First-principles data

[r2SCAN] EuMgRh (P-62m): volume = 22 A^3/atom
[HSE06] monoclinic CeCoCr2O8 (Cm): theoretical minimum direct band gap = 1.84 eV
[r2SCAN] rhombohedral CoMnCr2Se6 (R3): NN Co–Se separation = 2.43 Å, NN Cr–Se separation = 2.51 Å, NN Mn–Se separation = 2.52 Å
[r2SCAN+rVV10] orthorhombic CsPrHgSe3 (Cmcm) (remark: 4f levels left out): hydrostatic pressure coefficient of the energy gap = 21.1 meV/GPa, theoretical ∂Eg/∂(ln V) = -0.51 eV, theoretical V(∂Eg^dir/∂V) = -0.51 eV, bulk modulus (K) = 24.4 GPa
[r2SCAN+U] monoclinic FePaOsO6 (C2/c): E_f = -2.2 eV per atom
[r2SCAN] tetragonal SrCaTi2N4 (P4mm): NN Ti–N separation = 1.82 Å, NN Ca–N separation = 2.44 Å, NN Sr–N separation = 2.52 Å
[r2SCAN] La2Pd6BAs (R-3m): intensity reflection coefficient at 450 nm = 41 %, intensity reflection coefficient at 550 nm = 50 %, intensity reflection coefficient at 633 nm = 51 %, intensity reflection coefficient at 650 nm = 50 %
[r2SCAN] monoclinic LaZn11Ge (C2/m): unscreened Drude ħω_p = 5.36 eV, lowest unscreened intraband plasma energy over electric-field directions = 4.78 eV, lowest volume plasmon energy Ep = 12.57 eV, plasmonic quality factor −ε1/ε2 at 633 nm = 0.51, total solar absorptance of an opaque surface = 27 %, T_lum (film thickness 10 nm) = 12 %